monoclinic zirconia [P2₁/c, monoclinic], rhodium at the zirconium position, charge 0, spin 1/2, about C1 symmetry, nucleus: Zr with 7 O at 2.07 to 2.27 Å, 3.61 Å from the atom with the most spin by PBEsol on HSE06 geometries (remark: not checked against measurements) -> quadrupolar coupling constant of ⁹¹Zr -20.5 MHz
HZO [Pc, monoclinic], silver at the hafnium position, polar orthorhombic phase, Hf and Zr in alternate (001) planes, charge -2, spin 1/2, about C1 symmetry, nucleus: Zr with 7 O at 2.05 to 2.24 Å, 3.44 Å from the atom with the most spin by r²SCAN on HSE06 geometries (remark: not checked against measurements) -> quadrupolar coupling constant of ⁹¹Zr -18.9 MHz